r2SCAN meta-GGA run on orthorhombic InGaAlP3 (space group Imm2, no. 44) finished: hole mass (harmonic mean over directions) = 0.268 m_e
r2SCAN meta-GGA run on cubic NaRa2O6Br (space group Fm-3m, no. 225) (remark: doubtful) finished: hole mass (harmonic mean over directions) = 2.756 m_e
DFT-LDA run on monoclinic BeZn3SeTe3 (space group Cm, no. 8) finished: hole mass (harmonic mean over directions) = 0.270 m_e
DFT (PBEsol) run on MgCdZn3Se5 (space group Imm2) finished: hole mass (harmonic mean over directions) = 0.286 m_e, shear modulus (Hill average) = 21.61 GPa, Young's modulus (Hill average) = 57.69 GPa, Poisson's ratio (Hill average) = 0.335, longitudinal speed of sound in a polycrystal = 4.172 km/s
GAM run on rhombohedral Li4HgP2 (space group R-3m, no. 166) finished: hole mass (harmonic mean over directions) = 0.694 m_e
MVS run on monoclinic Ag2NaInI4 (space group P2/m, no. 10) (remark: doubtful) finished: hole mass (harmonic mean over directions) = 0.484 m_e
r2SCAN meta-GGA run on tetragonal CsSrH2F (space group P4/mmm, no. 123) (remark: doubtful) finished: hole mass (harmonic mean over directions) = 0.775 m_e
DFT (PBEsol) run on rhombohedral Al7As3Sb4 (space group R3m, no. 160) finished: hole mass (harmonic mean over directions) = 0.243 m_e, shear modulus (Hill average) = 32.25 GPa, Young's modulus (Hill average) = 82.01 GPa, elastic constant C11 = 107.6 GPa, elastic constant C12 = 37.27 GPa